[DFT (r2SCAN)] Fe5O8 [C2/m]: maximum atomic magnetic moment μ_max = 3.71 μB, saturation magnetization = 0.34 T, lowest energy among non-FM spin configurations, referenced to FM = -394 meV per magnetic atom
[DFT (r2SCAN)] spinel MnO2: ΔHf = -1.93 eV per atom; vs expt.: MnO2 (phase not stated): formation enthalpy -124.5 kcal/mol (298 K, crystalline)
[DFT (r2SCAN)] CuNI [Pnnm, no. 58] (remark: the crystal is unstable): energy liberated on incorporation of O2 = 3.22 eV per molecule
[r²SCAN+U] BiMnVO5 [P-1, no. 2]: density = 5.80 g cm⁻³, energy relative to competing phases = -39 meV atom⁻¹